Calculated properties

Compound	Case	Theory	Remark	Segregation energy at the most favorable site relative to the corresponding bulk CuAl2 site, negative if segregating [eV]
Ti substituting for Al at the Σ5 (310)[001] symmetric tilt grain boundary in θ-CuAl2	1.1 solute atoms per nm²	RPBE	not checked against measurements; may include another fault beside the boundary	-0.41